Simulation summary

With r²SCAN, we obtain for Pt8GaGe2 (Immm) a K_0 of 207 GPa. With EAM (force field), we obtain for Ag7Ni (C2/m) a K_0 of 109 GPa. Calculations on Sr2GePtO6 (Fm-3m) with PET-OMAD-S (machine-learned potential) yield a K_0 of 162 GPa. With GGA-PBEsol, we obtain for magnesium gallium oxide (Cmce) a K_0 of 126 GPa. When MgGa2O4 (spinel, Fd-3m) is measured, the bulk modulus is 192 GPa (single crystal, 298 K, derived from measured elastic stiffnesses).